Calculated properties

formula	symmetry	system	theory	remark	result
AuPd3	#139	-	r2SCAN+SOC	-	N(E) within ~0.4 eV of EF 1.358 states/eV per atom
ordered Hf1.5Zr0.5NbN3	#187	neutral Nb-on-Hf antisite defect (site 2 of 2), periodic cell with 48 atoms	HSE06	-	N(E) within ~0.4 eV of EF 0.302 states/eV per atom
Ta9As2Te16	P1	far pair	rMS-RPBEl	-	N(E) within ~0.4 eV of EF 0.418 states/eV per atom
Fe4NbTi	#216	Co on the Fe site, substituted fraction x = 1/16	PBEsol	-	N(E) within ~0.4 eV of EF 1.310 states/eV per atom; spin polarisation of the electronic states near the Fermi level -9.63 %; total magnetization of the cell 11.9 μB; maximum local spin moment 1.060 μB
ordered Sn0.4375Ge0.375Si0.1875	#156	-	LDA	-	N(E) within ~0.4 eV of EF 0.155 states/eV per atom
TlCoF6	R-3	Ge substituting for Tl, 1 in 4	WC	-	N(E) within ~0.4 eV of EF 0.453 states/eV per atom; spin polarisation of the electronic states near the Fermi level -85.24 %; total magnetization of the cell 14.98 μB; maximum local spin moment 2.980 μB
CuIrLa2Mg4	#38	neutral O interstitial, periodic cell with 24 atoms	r2SCAN	-	N(E) within ~0.4 eV of EF 0.524 states/eV per atom
Ga2InPd8	#71	-	HSEsol	-	N(E) within ~0.4 eV of EF 0.259 states/eV per atom
HfTi4C2N3	I4mm	Nb substituting for Hf, 1 in 5	optPBE-vdW	-	N(E) within ~0.4 eV of EF 0.349 states/eV per atom
CHf3N3Zr3	#8	-	PBEsol	-	N(E) within ~0.4 eV of EF 0.535 states/eV per atom
Hf6FeCo2N6	Fmmm	-	MS1	-	N(E) within ~0.4 eV of EF 0.150 states/eV per atom; spin polarisation of the electronic states near the Fermi level 66.56 %; maximum local spin moment 0.859 μB
NbSb2Ti5	#115	-	r2SCAN	-	N(E) within ~0.4 eV of EF 1.310 states/eV per atom
Mn4OsSi	#10	-	PBEsol	doubtful: it relaxed to a cell whose proportions differ from the given one's by over 8%	N(E) within ~0.4 eV of EF 1.151 states/eV per atom; spin polarisation of the electronic states near the Fermi level -0.44 %; maximum local spin moment 1.671 μB
Al9Mg5	#166	-	r2SCAN+SOC	-	N(E) within ~0.4 eV of EF 0.389 states/eV per atom
Ba3Cu2Pt7	#166	neutral Cu-site vacancy, periodic cell with 36 atoms	vdW-DF2	-	N(E) within ~0.4 eV of EF 0.425 states/eV per atom
Sn3Ge4Si5	P1	neutral Ge vacancy (site 1 of 4), 24-atom cell	rev-vdW-DF2	-	N(E) within ~0.4 eV of EF 0.188 states/eV per atom